First-principles data

Formula  Symmetry  Case  Functional  Remark  Calculated energy of the lowest unoccupied state relative to the highest occupied state [eV]
Cd2HgSeTe2  P3m1  As substituting for Te (next to 3 Cd and 1 Hg), 25% As  r2SCAN meta-GGA  -  0.000
InGa₃Al₂N₆  P3m1  C_{N} center (site 4 of 6), doped with 16.7% carbon  DFT (PBE)  -  0.000
ordered HfSnS₁.₅Se₂.₅  Pm  V_{S}⁰ center (site 2 of 3), periodic cell with 24 atoms  PBE+D3(BJ)  -  0.000
ordered AlP₀.₅As₀.₅  R3m  As_{P}⁰ center, +1.2% biaxial strain in the (0001) plane (cubic {111}), 52-atom supercell  PBEsol0  doubtful  2.934
TiSn₂S₃Se₃  P3m1  V_{Se}⁰ center (site 1 of 3), periodic cell with 36 atoms  DFT (PBEsol)  doubtful: the cells may differ in a second way, such as a distortion that only some of them made, so their differences needn't come from the stated change  0.150
Na₃PaF₈  I4/mmm  Cd_{Na} center (site 1 of 2), 1-in-6 replacement  B3LYP  doubtful: the k-mesh, or the interpolation on it, may be too coarse  0.394
ordered Si₀.₅Ge₂.₅N₄  Pm  V_{Ge}⁰ center (site 3 of 5), periodic cell with 28 atoms  r2SCAN meta-GGA  -  0.504
Ge₂Si  C2/m  V_{Ge}⁰ center (next to 3 Ge and 1 Si), +0.5% biaxial strain in the (001) plane (cubic {311}), 36-atom supercell  HSEsol  doubtful: the step to a band edge, which was taken from another method's bands, may not hold here  0.000